formula; space group; theory; remark; result
yttrium dioxycarbonate; Ama2, orthorhombic; r2SCAN; -; "elastic stiffness C44 37.6 GPa; elastic stiffness C55 80.4 GPa; elastic stiffness C66 65.1 GPa"
C12H12BiCl3N2; P-1; r2SCAN+rVV10; -; "Pugh ratio (K/G) 2.46; longitudinal wave velocity 3.36 km s⁻¹; speed of sound (transverse waves) 1.73 km s⁻¹; mean sound speed 1.94 km s⁻¹; Debye temperature θD 251 K; minimum phonon thermal conductivity 0.72 W/m-K"
CsPbF3; R3c; r2SCAN; -; "cesium 5p occupation number per atom 5.9; band center ε_5p − E_VBM of occupied Cs states -7.14 eV; lead 6s occupation number per atom 1.8; band center ε_6s − E_VBM of occupied Pb states -5.31 eV; lead 6p occupation number per atom 0.7; band center ε_6p − E_VBM of occupied Pb states -3.94 eV"
Sc3Co2IrSn3; P-62m; r2SCAN; metallic, and in good metals electrons carry most of the heat; "Pugh ratio (K/G) 2.02; longitudinal wave velocity 4.75 km s⁻¹; speed of sound (transverse waves) 2.59 km s⁻¹; mean sound speed 2.89 km s⁻¹; Debye temperature θD 326 K; minimum phonon thermal conductivity 0.79 W/m-K"
Ir9LaCa2; R-3m, rhombohedral; r2SCAN; -; resistivity × MFP, worst axis 21.1 ×10⁻¹⁶ Ω m²
Pu3CeK4O12; C2/m, monoclinic; r2SCAN+U; -; "potassium 3p occupation number per atom 6.0; band center ε_3p − E_VBM of occupied K states -12.30 eV; cerium 5d occupation number per atom 1.4; band center ε_5d − E_VBM of occupied Ce states -3.18 eV; cerium 4f occupation number per atom 0.9; band center ε_4f − E_VBM of occupied Ce states -1.86 eV"
alpha-Cu4BaS3; -; r2SCAN; -; "shortest Cu–S distance 2.19 Å; shortest Ba–S distance 3.15 Å"
C14H8N2O4; Pc, monoclinic; r2SCAN+rVV10; -; "a-axis hole mass mh,a 2.7 m_0; hole effective mass mh* normal to the (001) plane 16 m_0; effective mass of holes in the b direction 23 m_0"
AuMg2BaGe; I4mm, tetragonal; r2SCAN; -; "Mg NQCC (absolute value) 2.21 MHz; max. NQR freq. (Mg) 0.606 MHz; electric field gradient Vzz at Ge 8.75 ×10²¹ V/m²; η of the EFG at Ge 0.00; Ge NQCC (absolute value) 41.5 MHz; max. NQR freq. (Ge) 6.91 MHz"
Mg2H3F; Cmcm, orthorhombic; r2SCAN shifted to the HSE06 gap; -; "long-wavelength index of refraction 1.68; electronic contribution to the dielectric constant 2.81; refractive index at 589 nm 1.71; optical anisotropy Δn in the long-wavelength limit 0.062; birefringence at a wavelength of 589 nm 0.069; νd 33"
AlZnAu4Sc2; R-3m, rhombohedral; r2SCAN; -; "electric field gradient Vzz at Sc 0.05 ×10²¹ V/m²; η of the EFG at Sc 0.00; Sc NQCC (absolute value) 0.278 MHz; max. NQR freq. (Sc) 0.060 MHz; electric field gradient Vzz at Zn -0.01 ×10²¹ V/m²; electric field gradient Vzz at Al -0.19 ×10²¹ V/m²"
CuAgNaF5; P-1, triclinic; r2SCAN+U; -; net spin moment 0.0 μB per atom